First-principles data

Task: estimate the DFT-PBEsol result for Sr$_2$Ag (Pnnm, orthorhombic).
Answer: min. optical phonon freq. at Γ (imag. as negative) 39.47 cm⁻¹

Q: What does MACE-MPA-0+D3(BJ) (machine-learned potential) give for Cd3In2GaP3Se3 (Cm) (at 3 GPa)?
A: The average volume per atom is 24.8 Å³/atom.

Q: What does DFT-PBEsol give for Ti$_3$C$_2$P (P6$_3$/mmc, hexagonal) (remark: without LO-TO splitting)?
A: The top zone-centre optical mode is 653 cm⁻¹.

Task: estimate the PET-MAD-S 1.6+D3(BJ) (machine-learned potential) result for Ba$_2$ZnAsP (Ima2, orthorhombic).
Answer: heat of formation -1.17 eV atom⁻¹

Experimentally, unstrained SiC (cubic, F-43m) has a smallest direct gap of 6.0 eV (300 K).
Task: estimate the HSE12 result for silicon carbide (SiC) (P$\bar{6}$m2, hexagonal) (ε_[0001] = -1%, uniaxial).
Answer: calculated minimum vertical band gap 3.052 eV

Task: estimate the DFT-PBEsol result for Ag$_3$Sb$_{11}$ (Cm, monoclinic).
Answer: heat of formation 0.15 eV atom⁻¹

Task: estimate the DFT-PBEsol result for Ba$_2$Sr$_2$Cu (P4/mmm, tetragonal).
Answer: calculated E$_g$ 0.00 eV

Q: What does DFT-PBEsol give for Y$_2$NaAgS$_4$ (Pm, monoclinic) (remark: doubtful)?
A: The electron effective mass m* is 0.74 m0.

Task: estimate the DFT-HSE06 result for Ba$_4$AuGa (P4/mmm, tetragonal).
Answer: calculated E$_g$ 0.00 eV

Task: estimate the DFT-HSE06 result for BaCuIn (P$\bar{6}$m2, hexagonal).
Answer: elastic stiffness c13 22.55 GPa, elastic stiffness c33 37.81 GPa, elastic stiffness c44 16.59 GPa, ν$_H$ 0.342, longitudinal sound speed in the polycrystalline material 2.891 km/s and shear sound speed (polycrystalline) 1.415 km/s

Task: estimate the DFT-PBEsol result for CaBeZnTe$_3$ (P3m1, trigonal).
Answer: min. optical phonon freq. at Γ (imag. as negative) 16.65 cm⁻¹, mean clamped-ion dielectric constant 7.180 and n$_{avg}$ (long-wavelength limit, mean over directions) 2.680

Q: What does MACE-MPA-0 (machine-learned potential) give for NiAgCu$_2$ (P4mm, tetragonal)?
A: The arithmetic mean of the Voigt and Reuss shear moduli is 45.46 GPa, the VRH Young's modulus is 121.6 GPa, the elastic stiffness c11 is 194.3 GPa, the elastic stiffness c12 is 66.38 GPa, the elastic stiffness c13 is 113.8 GPa and the elastic stiffness c33 is 147.4 GPa.

Task: estimate the HSE06+D3 result for CSe (Pnma, orthorhombic) (1 GPa).
Answer: min. optical phonon freq. at Γ (imag. as negative) -29.51 cm⁻¹

Q: What does DFT-r2SCAN give for Cu$_2$CdSnSeTe$_3$ (Cm, monoclinic) (ε_[010] = -3%, uniaxial)?
A: The a-axis length is 8.699 Å, the length of lattice vector b is 8.449 Å, the length of lattice vector c is 7.534 Å, the crystal density is 5.992 g/cm3, the average nearest-neighbor distance ⟨d$_{NN}$⟩ is 2.534 Å and the shortest center-to-vertex distance in the Se coordination polyhedron is 2.418 Å.

Q: What does DFT-PBEsol give for TiMoZnAl (Pmmm)?
A: The resistivity ρ at 300 K is 19.1 μΩ-cm.

Q: What does DFT-r2SCAN give for MgGa2GeN4 (Pmm2)?
A: The heat of formation is -0.61 eV atom⁻¹.

Q: What does MACE-MPA-0 (machine-learned potential) give for CsRbK$_2$Cd$_4$As$_4$ (C2/m, monoclinic) (remark: without LO-TO splitting)?
A: The top zone-centre optical mode is 191 cm⁻¹.

Task: estimate the DFT-HSE06 result for MgHfN$_2$ (R$\bar{3}$m, rhombohedral) (2.5 GPa).
Answer: average volume per atom 10.9 Å³/atom

Task: estimate the DFT-PBEsol result for ordered Si$_{1.5}$Ge$_{1.5}$N$_4$ (R$\bar{3}$m, rhombohedral) (fixed Zr$_3$Si$_3$N$_8$ cell).
Answer: calculated E$_g$ 0.91 eV

Task: estimate the TM result for In5GaAl2O12 (P1) (+2% biaxial strain in the (100) plane).
Answer: calculated minimum vertical band gap 1.944 eV

Q: What does DFT-HSE06 give for K$_3$MgCoBiO$_6$ (C2, monoclinic)?
A: The maximum site-projected spin moment is 2.721 μB.

Task: estimate the DFT-PBEsol result for Ca$_2$PtNi$_3$ (R$\bar{3}$m, rhombohedral).
Answer: min. optical phonon freq. at Γ (imag. as negative) 126.1 cm⁻¹, phonon-limited basal-plane resistivity at 300 K 23.51 μΩ-cm, c-axis ρ$_e$-ph at 300 K 20.18 μΩ-cm, electron-phonon coupling strength λ 0.263 and electron mean free path at 300 K 6.054 nm

Q: What does DFT-r2SCAN give for Ti$_2$Ru$_3$P$_2$ (R3m, rhombohedral)?
A: The average volume per atom is 14.1 Å³/atom.

Q: What does vdW-DF2 give for Na$_2$YSbO$_4$ (P2/m, monoclinic)?
A: The heat of formation is -2.36 eV atom⁻¹.

Task: estimate the r2SCAN-L result for TiB3N4 (Pm).
Answer: D(E) averaged from about 0.2 eV below to about 0.2 eV above E$_F$ 0.206 states/eV per atom

Task: estimate the r2SCAN+D3(BJ) result for Hf$_3$TeSe (Cmcm, orthorhombic).
Answer: heat of formation -0.89 eV atom⁻¹

Task: estimate the DFT-PBEsol result for AgGeNS (C2/c, monoclinic).
Answer: average volume per atom 19.5 Å³/atom

Task: estimate the PET-OMat-S (machine-learned potential) result for La$_4$SnSeS$_2$ (I$\bar{4}$m2, tetragonal).
Answer: arithmetic mean of the Voigt and Reuss shear moduli 32.40 GPa, VRH Young's modulus 83.23 GPa, largest normal-mode wavenumber at the simulation cell's Brillouin-zone center 245.2 cm⁻¹, ΔH$_{mix}$ relative to La$_4$SnSe$_3$ (I4/mmm) and La$_4$SnS$_3$ (I4/mmm) 0.871 meV per atom, ν$_H$ 0.284 and longitudinal sound speed in the polycrystalline material 4.277 km/s

Task: estimate the DFT-PBEsol result for In2Al2P3Sb (R3m) (+2% biaxial strain in the (11-20) plane).
Answer: elastic strain energy 8.097 meV per atom and half-trace of the in-plane stress tensor (compression negative) 2.561 GPa

Q: What does MACE-MPA-0 (machine-learned potential) give for YLuAgO$_2$ (I4mm, tetragonal)?
A: The min. optical phonon freq. at Γ (imag. as negative) is 62.32 cm⁻¹.

Q: What does OFR2 give for SnCd$_5$Se$_5$Te (P3m1, trigonal) (remark: doubtful: it includes the strain energy of another functional's geometry)?
A: The heat of formation is -0.51 eV atom⁻¹.

Q: What does DFT-PBEsol give for B2AsP (Cm)?
A: The total (electronic + ionic) dielectric constant is 9.7.